| Compound | Symmetry | System | Method | Result | experiment |
|---|---|---|---|---|---|
| Rb2Te | P63/mmc | - | HSE06 | calculated band gap 2.18 eV | Rb2Te (phase not stated): band gap = 3.3 eV |
| Sc7As3 | P63mc | - | r²SCAN | volume 21.0 Å³ per atom | - |
| KVOF3 | Pc | - | r2SCAN+rVV10 | density 3.22 g/cm³; energy above competing phases 50 meV/atom; cohesive energy 4.97 eV/atom | - |
| Ti7Mo2Al5 | R-3m | - | PBE | shear modulus 52.9 GPa; Young's modulus 140 GPa | - |
| Sc2Pt3Sn3 | P63/mcm | - | PBE | net moment 0.00 μB per atom | - |
| SrNbN2 | R-3m | no spin | PBE | bulk modulus 176 GPa | - |
| Na2ZnS2 | Ibam | - | HSE06 | energy of formation -1.10 eV per atom | - |
| K2MnO4 | Fd-3m | - | r2SCAN+U | calculated least direct gap 0.42 eV | - |
| LiCuO | I4/mmm | - | r2SCANh | calculated band gap 2.15 eV | - |
| MnFe5Zr2F25 | Pmm2 | - | r²SCAN | density 3.20 g/cm³; energy above competing phases 68 meV/atom; cohesive energy 4.83 eV/atom; states at Fermi level 0.29 per eV per atom | - |
| K2Cu2GeS4 | P1 | - | HSE06 | calculated least direct gap 1.97 eV; density 3.35 g/cm³; energy above competing phases 38 meV/atom | - |
| Na2CdS2 | Pccn | - | r²SCAN | density 3.06 g/cm³; cohesive energy 2.90 eV/atom | - |
| high-temperature Na2Ti3Cl8 | - | - | r2SCAN+U+rVV10 | density 2.53 g/cm³; energy above competing phases 11 meV/atom | - |
| Tl2O3 | Fddd | - | r²SCAN | calculated band gap 0.00 eV | Tl2O3 (avicennite, Ia-3): band gap = 1.6 eV |
| Li3CaSiN3 | P-1 | - | HSE06 | calculated least direct gap 4.16 eV | - |
| TlAlTe2 | P21/c | - | r2SCAN+rVV10 | volume 33.3 Å³ per atom | - |